CaAs2O6 in P-31m, trigonal was studied in r²SCAN, Reuss's bound at 300 K, where its r2SCAN Reuss-averaged bulk modulus at 300 K equals 115.9 GPa.
Ti4GeSi3 in P21/m was studied in r²SCAN, Reuss's bound at 300 K, where its r2SCAN Reuss-averaged bulk modulus at 300 K equals 143.2 GPa.